{"compound": "triclinic ordered MgSn0.75Ge0.25As2", "space_group": "P1", "method": "DFT-PBEsol", "remark": "doubtful: two programs disagree under PBEsol", "enthalpy of formation [eV atom⁻¹]": -0.25}
{"compound": "tetragonal Ba5Bi2OS", "space_group": "P4/mmm", "method": "PBEsol+D3(BJ)", "remark": "doubtful: it includes the strain energy of another functional's geometry", "enthalpy of formation [eV atom⁻¹]": -1.59}
{"compound": "In2GaAlSb3As", "space_group": "P1", "system": "+1% biaxial strain in the (001) plane", "method": "PBEsol+D3", "computed energy band gap [eV]": 0.00}
{"compound": "tetragonal HfRh4Zn2Si", "space_group": "P4/mmm", "method": "PET-MAD-S 1.6 (machine-learned potential)", "single-crystal elastic constant C44 [GPa]": 97.81, "Poisson's ratio (Voigt–Reuss–Hill average)": 0.329, "speed of sound (longitudinal, polycrystalline) [km/s]": 5.251, "polycrystalline shear wave velocity [km/s]": 2.651, "θD^el [K]": 367.2}
{"compound": "hexagonal TiSe", "space_group": "P63/mmc", "method": "rMS-RPBEl", "density of states within about 0.2 eV of the Fermi energy [states/eV per atom]": 0.541, "avg. Fermi velocity vF [10⁵ m/s]": 2.505}
{"compound": "tetragonal ordered Zn0.5Cd0.25Hg0.25Se", "space_group": "I-42m", "method": "PET-OMat-S (machine-learned potential)", "polycrystalline shear modulus in the Voigt-Reuss-Hill approximation [GPa]": 20.17, "modulus of elasticity (Hill average) [GPa]": 53.20, "single-crystal elastic constant C11 [GPa]": 64.55, "single-crystal elastic constant C12 [GPa]": 40.34, "single-crystal elastic constant C13 [GPa]": 40.83, "single-crystal elastic constant C33 [GPa]": 67.19}
{"compound": "tetragonal V5RhGa2", "space_group": "P-4m2", "method": "DFT-HSE06", "remark": "doubtful: it includes the strain energy of another functional's geometry", "enthalpy of formation [eV atom⁻¹]": -0.45}
{"compound": "monoclinic ordered In0.25Al0.75As0.25Sb0.75", "space_group": "Cm", "system": "at 2 GPa", "method": "WC", "computed energy band gap [eV]": 0.50}
{"compound": "trigonal TaSn3S4Se4", "space_group": "P3m1", "method": "rVV10", "frequency of the lowest Γ-point optical mode (negative values denote imaginary frequencies) [cm^-1]": -95.22}
{"compound": "trigonal SrGe2S3", "space_group": "P-3m1", "method": "PET-OMat-S (machine-learned potential)", "K0 [GPa]": 58}
{"compound": "scheelite-type BaMoO4", "system": "+2.4% uniaxial strain along [100]", "method": "DD-r2SCANH", "computed energy band gap [eV]": 7.00, "expt.": "unstrained BaMoO4 (scheelite, I41/a): optical gap 4.3 eV (powder, solid-state synthesis at 900 C, crystallite size 154 nm, UV-Vis absorption)"}
{"compound": "cubic LaYGaAl", "space_group": "F-43m", "method": "PET-OMAD-S (machine-learned potential)", "remark": "without LO-TO splitting", "highest optical phonon frequency at Γ [cm^-1]": 226}
{"compound": "A15 Mo3Sn", "method": "DFT-r2SCAN", "Poisson's ratio (Voigt–Reuss–Hill average)": 0.292, "speed of sound (longitudinal, polycrystalline) [km/s]": 6.110, "polycrystalline shear wave velocity [km/s]": 3.314, "θD^el [K]": 431.9}
{"compound": "KNa2PO3S", "space_group": "Cm", "method": "DFT (LDA)", "remark": "doubtful: it includes the strain energy of another functional's geometry", "enthalpy of formation [eV atom⁻¹]": -2.12}
{"compound": "PtCoSi", "space_group": "P4/nmm", "method": "vdW-DF-cx", "density of states within about 0.2 eV of the Fermi energy [states/eV per atom]": 0.783}
{"compound": "monoclinic V5Ag", "space_group": "P2/m", "method": "DFT (LDA)", "density of states within about 0.4 eV of the Fermi energy [states/eV per atom]": 1.058}